Q: What does DD-PBE0 on HSE06 geometries give for a zirconium–fluorine defect pair (Zr_Hf–F_O) in monoclinic HfO2 [No. 14] (charge 0, spin 1/2, on the O site with 3 Hf at a mean 2.08 Å, about C1 symmetry, nucleus: Hf with 7 O at 2.06 to 2.24 Å, 3.36 Å from the atom with the most spin)?
A: The ∫(ρ↑ − ρ↓) dV over the atom's Voronoi cell is 0.062 electrons.